Calculated properties

We ran SCAN+rVV10 on Ta3V2S8 (C2/m) (remark: doubtful: it includes the strain energy of another functional's geometry) and found that its excess enthalpy over a mechanical mixture of C2/m V5S8 and C2/m Ta5S8 is -12.68 meV atom⁻¹.
We ran AM05 on tantalum vanadium sulfide (TaV4S8) (C2/m) (remark: doubtful: it includes the strain energy of another functional's geometry) and found that its excess enthalpy over a mechanical mixture of C2/m V5S8 and C2/m Ta5S8 is 40.67 meV atom⁻¹.